Formula  Case  Functional  Remark  Energetically favored charge state across the whole 4H-SiC bandgap [e]
C on Si's site near the interface of nitrided SiO2 on the polar faces of 4H-SiC  5.8 Å into the 4H-SiC from interface 1, the Si face, (0001), of 4H-SiC against nitrided SiO2, at a site bonded to 4 C  TASK  one site in one model; shallow levels aren't counted  0.00